Sr4ZrPb3O12 (space group P-1), +0.8% biaxial strain in the (010) plane
functional: CHGNet 0.3.0 (machine-learned potential)
E$_{strain}$: 0.809 meV per atom
mean in-plane stress (negative in compression): 1.073 GPa

silver gallium telluride (AgGaTe$_{2}$) (space group I$\bar{4}$2d), +3% equibiaxial strain in (110), other strain components zero
functional: DFT (PBEsol)
E$_{strain}$: 17.36 meV per atom
mean in-plane stress (negative in compression): 2.898 GPa

CdInGaSe$_{2}$Te$_{2}$ (space group C2), +2.4% uniaxial strain parallel to [001]
functional: AM05
E$_{strain}$: 1.427 meV per atom
uniaxial tensile stress (negative in compression): 0.673 GPa

CsRbAu2Te2Se4 (space group C2), +0.5% uniaxial strain along [100]
functional: DFT (PBEsol)
E$_{strain}$: 0.058 meV per atom
uniaxial tensile stress (negative in compression): 0.120 GPa

copper(III) fluoride (CuF$_{3}$) (space group R$\bar{3}$c), +2.4% biaxial strain parallel to (10$\bar{1}$0)
functional: WC
E$_{strain}$: 4.335 meV per atom
mean in-plane stress (negative in compression): 2.670 GPa

Mg$_{2}$Zn$_{3}$SSe$_{4}$ (space group R3m), +1.6% biaxial strain parallel to (10$\bar{1}$0)
functional: PET-OMat-S (machine-learned potential)
E$_{strain}$: 3.556 meV per atom
mean in-plane stress (negative in compression): 1.454 GPa

SO3 (space group P21/c), +3% shear strain between [001] and [010]
functional: rVV10
E$_{strain}$: 0.284 meV per atom
shear stress: 0.232 GPa

Ba$_{2}$WO$_{5}$ (space group Pnma), uniaxially strained by +3.6% along [100], zero transverse strain
functional: r2SCAN meta-GGA
remark: doubtful: two programs disagree under PBEsol
E$_{strain}$: 7.028 meV per atom

HfPt$_{3}$S$_{8}$ (space group P$\bar{3}$m1), +3% equibiaxial strain in (0001), other strain components zero
functional: rVV10
E$_{strain}$: 23.34 meV per atom
mean in-plane stress (negative in compression): 5.839 GPa

In$_{2}$AlBN$_{4}$ (space group I$\bar{4}$), uniaxially strained by +2% along [110], zero transverse strain
functional: PET-OMat-S (machine-learned potential)
E$_{strain}$: 4.732 meV per atom
uniaxial tensile stress (negative in compression): 6.470 GPa

Al$_{5}$C$_{3}$N (space group P6$_{3}$mc), -1% uniaxial strain parallel to [11$\bar{2}$0]
functional: DFT (PBEsol)
E$_{strain}$: 1.030 meV per atom
uniaxial tensile stress (negative in compression): -2.932 GPa

wurtzite indium phosphide, -2.4% uniaxial strain parallel to [11$\bar{2}$0]
functional: GFN1-xTB (tight binding)
E$_{strain}$: 3.651 meV per atom
uniaxial tensile stress (negative in compression): -1.819 GPa

Ba4SeTe3 (space group Cmmm), +1.6% biaxial strain in the (001) plane, other dimensions held
functional: SevenNet-0 (machine-learned potential)
E$_{strain}$: 2.869 meV per atom
mean in-plane stress (negative in compression): 0.540 GPa

beta-HgS (space group F-43m), +1% uniaxial strain along [001]
functional: SCAN
E$_{strain}$: 0.112 meV per atom
uniaxial tensile stress (negative in compression): 0.212 GPa

Pd3In (space group Pm-3m), +1% uniaxial strain along [001]
functional: PET-OMAD-S (machine-learned potential)
E$_{strain}$: 0.263 meV per atom
uniaxial tensile stress (negative in compression): 0.575 GPa

wurtz-stannite Ag$_{2}$CdSiS$_{4}$, [010]–[100] shear strain: +2.4%
functional: PBEsol+D3(BJ)
E$_{strain}$: 0.354 meV per atom
shear stress: 0.227 GPa

Au$_{3}$InSnBi (space group R3), [11$\bar{2}$0]–[1$\bar{1}$00] shear strain: +3.6%
functional: PET-OMAD-S (machine-learned potential)
E$_{strain}$: 0.753 meV per atom
shear stress: 0.230 GPa

C15 ZrCo$_{2}$ (space group Fd$\bar{3}$m), +0.8% uniaxial strain parallel to [001]
functional: EAM (force field)
E$_{strain}$: 0.368 meV per atom
uniaxial tensile stress (negative in compression): 1.065 GPa

sphalerite zinc selenide, [110]–[001] shear strain: +2.25%
functional: Stillinger-Weber (force field)
E$_{strain}$: 1.091 meV per atom
shear stress: 0.683 GPa

In$_{5}$Ga$_{2}$Sb$_{3}$As$_{4}$ (space group R3m), uniaxially strained by -3.6% along [0001], zero transverse strain
functional: DFT (PBEsol)
E$_{strain}$: 12.06 meV per atom
uniaxial tensile stress (negative in compression): -3.738 GPa

Ba2Bi2O2S3 (space group C2/m), -2.25% biaxial strain in the (100) plane
functional: r2SCAN meta-GGA
E$_{strain}$: 6.170 meV per atom
mean in-plane stress (negative in compression): -1.827 GPa

indium sulfide (In$_{2}$S$_{3}$) (space group R$\bar{3}$c), +1% biaxial strain parallel to (10$\bar{1}$0)
functional: r2SCAN+D4
E$_{strain}$: 1.568 meV per atom
mean in-plane stress (negative in compression): 1.190 GPa

hexagonal beryllium nitride, +2.4% equibiaxial strain in (0001), other strain components zero
functional: DFT (PBEsol)
E$_{strain}$: 13.92 meV per atom
mean in-plane stress (negative in compression): 12.98 GPa

Li2CdSnBr6 (space group R3), -0.75% biaxial strain in the (10-10) plane
functional: MACE-MPA-0 (machine-learned potential)
E$_{strain}$: 0.372 meV per atom
mean in-plane stress (negative in compression): -0.279 GPa